Computed values

Compound & Case & Functional & Remark & Spin magnetic moment per dopant atom [μ_B] & on-site magnetic moment of cadmium [μ_B] & Magnetic moment on the nearest neighbors of Cd [μ_B] \\
\hline
SiGe (F-43m) with Cd on 1.56% of the Si sites (3.7×10²⁰ cm⁻³) & ordered alloy, periodic array of neutral dopants, at the undoped r2SCAN lattice, no spin-orbit coupling & TASK on r²SCAN geometries & not checked against measurements; its carriers are neither clearly free nor bound & 0.50 & 0.04 & 0.12 \\